a free-standing (201) film of 8 cation layers cut from antipolar orthorhombic (Pbca) ZrO2, indexed on a 10.1 × 5.3 × 5.1 Å cell, bare by one-shot HSE06 on r2SCAN+rVV10 orbitals and geometries (remark: this method missed its lab check; the k-mesh can miss a band edge) => ionisation energy (from the bulk band edge, mean of both faces) 7.17 eV
a free-standing (101) film of 8 cation layers cut from polar orthorhombic (Pca21) Hf0.5Zr0.5O2, polar axis c, Hf and Zr in alternate planes, with 1 × (O replaced by N on the positive face and O replaced by F on the negative face) per 37 Å² cell by r2SCAN+rVV10 (remark: the same calculation in HSE06 missed its lab check; the k-mesh can miss a band edge) => ionisation energy (from the bulk band edge, polarization's positive face) 6.81 eV, ionisation energy (from the bulk band edge, polarization's negative face) 7.43 eV
free-standing (010) slab of polar orthorhombic (Pca21) HfO2 with 6 cation layers, polar axis along c, 2 HCl adsorbed on each surface per 26 Å² cell by one-shot HSE06 on r2SCAN+rVV10 orbitals and geometries (remark: not checked against measurements; sensitive to the arrangement of H; the k-mesh can miss a band edge) => ionisation energy (mean of both faces) 8.66 eV, electron affinity (mean of both faces) 3.29 eV, theoretical band gap (counting any surface states) 5.37 eV